Simulation summary

MN15-L gives Sc4Au4Te7Se (R3m) a calculated lowest direct band-gap energy E_dir of 0.504 eV.

r2SCAN gives Zr2WNb2C5 (R-3m) a mean atomic volume of 11.7 Å^3/atom.

PET-OMAD-S (machine-learned potential) gives Ba2PtCu (Amm2) a bulk modulus K of 34 GPa.

r2SCAN+D3(BJ) gives C16H14IN3Te2 (P1) a D_calc of 2.345 g/cm^3, a mean nearest-neighbor separation of 1.239 Å, a cell length a of 4.254 Å, a b of 7.930 Å, a length of lattice vector c of 13.60 Å and a ⟨d⟩ from the Te site to its 2 NNs of 2.121 Å.

HSE06 gives W2Mo3Ni (Pmmm) a calculated electronic band gap of 0.00 eV.

LDA gives HfSnPtTe6 (P3m1) (at 4.5 GPa) a density of states within about 0.2 eV of the Fermi energy of 0.427 states/eV per atom.

SevenNet-0 (machine-learned potential) gives Ca2Cu2BiSb (P-4m2) a mean atomic volume of 24.3 Å^3/atom.

r2SCAN gives Pt2PdFe9 (P4/mmm) (-0.5% uniaxial strain along [001]) a magnetic moment per atom of 2.26 μB per atom.